Compound & Space group & Method & Result \\
\hline
La3YIn12 & P4/mmm & r2SCAN & resistivity times mean free path along worst axis 13.9 ×10⁻¹⁶ Ω m² \\
PtIn3Ga3Ge2 & P-62m & r2SCAN & width of hyperbolic range 0.00 eV; mean interband ε2 from 800 to 2500 nm 88 \\